DFT results

According to HSE06, TiTaN2 [Pmmn] (remark: doubtful: it includes the strain energy of another functional's geometry) has a ΔE<sub>f</sub> of -1.47 eV atom⁻¹.
According to r²SCAN, monoclinic ordered Si<sub>0.75</sub>Ge<sub>0.25</sub>N [Pm] has a ΔE<sub>f</sub> of -0.74 eV atom⁻¹.
At the r2SCAN+SOC level, C15b Cu<sub>5</sub>Zr (remark: doubtful: it includes the strain energy of another functional's geometry) shows a ΔE<sub>f</sub> of -0.13 eV atom⁻¹.
At the BEEF-vdW level, tetragonal Hf-Zr-Ga compound HfZrGa [P4/nmm] shows a ΔE<sub>f</sub> of -0.34 eV atom⁻¹.
According to r²SCAN, TiNb2GaC3 [R3m] has a ΔE<sub>f</sub> of -0.17 eV atom⁻¹.
At the PET-OMAD-S (machine-learned potential) level, tetragonal CuGaSe<sub>2</sub> (copper gallium selenide) [P-4m2] shows a ΔE<sub>f</sub> of -0.45 eV atom⁻¹. In experiments on CuGaSe2 (I-42d), the formation enthalpy is -316.6 kJ/mol.
At the PBEsol level, cubic Hf-Au-Sn compound HfAuSn [F-43m] shows a ΔE<sub>f</sub> of -0.29 eV atom⁻¹.
At the RPA@r2SCAN level, orthorhombic BTeF [Amm2] shows a ΔE<sub>f</sub> of -0.99 eV atom⁻¹.